Formula; Space group; System; Method; Ionization potential (IP) [eV]
rhombohedral LiAgCl₂; R3̄m, no. 166; (101̄0) facet, 8.6 Å thick; r2SCAN meta-GGA; 6.18